[r2SCAN + Kubo-Greenwood on PBEsol geometries] Cu [#225], Cl randomly substituted for Cu, defect-to-lattice-site ratio 5.8:100, frozen ions, orientationally averaged: residual resistivity = 51.9 μΩ cm, residual resistivity per defect concentration = 9.0 μΩ cm per % of sites
[r2SCAN + Kubo-Greenwood on PBEsol geometries] Ir [#225], Ga randomly substituted for Ir, defect-to-lattice-site ratio 2.9:100, frozen ions, orientationally averaged: residual resistivity = 11.2 μΩ cm, residual resistivity per defect concentration = 3.9 μΩ cm per % of sites
[r2SCAN + Kubo-Greenwood on PBEsol geometries] Mo45Si30N25 (amorphous), melt-quenched, frozen ions (remark: this method missed its lab check on glasses; quenched so fast that a real film may be bonded otherwise; a learned potential made the glass): residual resistivity = 244 μΩ cm
[PBEsol + Kubo-Greenwood] Ta [#229], Ti randomly substituted for Ta, defect-to-lattice-site ratio 6.0:100, frozen ions, orientationally averaged (remark: spin-orbit coupling, which is left out, would probably raise it): residual resistivity = 3.9 μΩ cm, residual resistivity per defect concentration = 0.65 μΩ cm per % of sites
[r2SCAN + Kubo-Greenwood on PBEsol geometries] Ti48B12N40 (amorphous), melt-quenched, frozen ions (remark: this method missed its lab check on glasses; some light atoms bonded to each other; a learned potential made the glass): residual resistivity = 280 μΩ cm
[LDA + Kubo-Greenwood on PBEsol geometries] Rh [Fm-3m], randomly placed Pt atoms on Rh sites, 5.8 per 100 lattice sites, atoms at rest, averaged over directions (remark: the extrapolation to zero broadening is over 20% unsure; may be somewhat high, as the method gives the perfect crystal a resistivity too; spin-orbit coupling, which is left out, would probably raise it): residual resistivity = 1.2 μΩ cm, residual resistivity per defect concentration = 0.21 μΩ cm per % of sites
[LDA + Kubo-Greenwood on PBEsol geometries] AlOs [#221], Os randomly substituted for Al, 6.1 per 100 lattice sites, i.e. 12% of the Al sublattice, ferromagnetic initialization, static lattice, directionally averaged, two-current model (remark: spin mixing could raise it; spin-orbit coupling, which is left out, would probably raise it; relaxed without spin): residual resistivity = 50.0 μΩ cm, residual resistivity per defect concentration = 8.2 μΩ cm per % of sites
[r2SCAN + Kubo-Greenwood on PBEsol geometries] W [#229], As randomly substituted for W, defect-to-lattice-site ratio 3.0:100, frozen ions, orientationally averaged (remark: spin-orbit coupling, which is left out, would probably raise it): residual resistivity = 33.1 μΩ cm, residual resistivity per defect concentration = 11 μΩ cm per % of sites
[r2SCAN + Kubo-Greenwood on PBEsol geometries] Mo30Si45C25 (amorphous), melt-quenched, frozen ions (remark: this method missed its lab check on glasses; the true value may be far higher, owing to localization; glasses richer in Si come out far too low; some light atoms bonded to each other; a learned potential made the glass): residual resistivity = 310 μΩ cm
[r2SCAN + Kubo-Greenwood on PBEsol geometries] MoSi2 [#139], Mo randomly substituted for Si, 5.8 per 100 lattice sites, i.e. 9% of the Si sublattice, ferromagnetic initialization, static lattice, directionally averaged, two-current model (remark: the true value may be far higher, owing to localization; the host has few or slow carriers, so it may be off severalfold; run without spin, though such a defect may be magnetic; this functional tends to overestimate metals' moments; relaxed without spin): residual resistivity = 436 μΩ cm, residual resistivity per defect concentration = 75 μΩ cm per % of sites
[PBEsol + Kubo-Greenwood] NiSi [Pnma], randomly placed Rh atoms on Ni sites, 12.0 per 100 lattice sites, or 24% of the Ni sites, atoms at rest, averaged over directions (remark: a cell changed shape, which a film might not allow): residual resistivity = 43.3 μΩ cm, residual resistivity per defect concentration = 3.6 μΩ cm per % of sites
[LDA + Kubo-Greenwood on PBEsol geometries] AlCo [#221], disorder due to antisite defects, LRO parameter S = 0.51 (S = 1 ordered, S = 0 random), ferromagnetic starting moments, static lattice, direction-averaged, two-current model with spin channels in parallel (remark: not checked against measurements; spin mixing could raise it; functionals differ widely on it; a cell changed shape, which a film might not allow): residual resistivity = 152 μΩ cm
[LDA + Kubo-Greenwood on PBEsol geometries] Co2Si [#62], Si randomly substituted for Co, 3.1 per 100 lattice sites, i.e. 5% of the Co sublattice, ferromagnetic initialization, static lattice, directionally averaged, two-current model (remark: may be somewhat high, as the method gives the perfect crystal a resistivity too; spin mixing could raise it; unreliable and perhaps mostly an artifact, as the method gives even the perfect crystal a sizable resistivity; the host has few or slow carriers, so it may be off severalfold; any ferromagnetism of this host is weak, and may not be real): residual resistivity = 126 μΩ cm, residual resistivity per defect concentration = 40 μΩ cm per % of sites
[r2SCAN + Kubo-Greenwood on PBEsol geometries] Si2Ti [#70], Al randomly substituted for Si, 9% of Si sites, equivalent to 6.2 per 100 total lattice sites, no thermal vibrations, isotropic average: residual resistivity = 16.1 μΩ cm, residual resistivity per defect concentration = 2.6 μΩ cm per % of sites